Calculated properties

DFT-LDA predicts that PdPt2Co3O6 [C2/m] has an avg. distance from Pd to its 2 NNs of 1.981 Å and an avg. distance from Pt to its 2 NNs of 1.971 Å.
MACE-MPA-0 (machine-learned potential) predicts that a neutral Cs vacancy in CsTlClI [P4mm] (32-atom cell, from the pure elements) has a formation energy E_f of 2.94 eV.